DFT results

1. 5-cation-layer free-standing (111) slab of cubic P-43m HfO2, 44 Å² surface cell, 4 H2O added to each of the top and bottom faces: r2SCAN+rVV10 (remark: not checked against measurements; the film left that phase as it relaxed, and what it became depends on the search; some molecules are loosely bound and turn easily; sensitive to the arrangement of H) absolute vacuum-level difference between the two surfaces 3.42 eV
2. α-cristobalite SiO2(101) with 4.9 single silanols per nm², band of the Si-O stretch of O bonded to Hf and Si (mixed with the Hf-O stretch of O bonded to Hf and Si; one mode per cell) at the reacting site after the step Hf-O-H* + ZnEt2 → Hf-O-ZnEt* + C2H6 (earlier: HfCl4 binds at O-H and loses Cl as HCl, then H2O replaces the grafted group's Cl with OH, releasing HCl (three times)), 1.6 nm² cell: PBEsol (remark: not checked against measurements; another conformer than in r2SCAN+rVV10; the product may have lower forms; rough, from few k-points) in-plane IR intensity per cell (x + y) 84 km/mol